DFT results

1. Ca2MgN2 (C2/m), +1% biaxial strain in the (001) plane: DFT-HSE06 longest distance from Ca to its first shell of neighbours 3.046 Å, strain normal to the (001) plane -0.548 %
2. Ca2SnO4 (Pbam), at 6 GPa: DFT-r2SCAN longest distance from Ca to its first shell of neighbours 2.729 Å, change in volume -4.078 %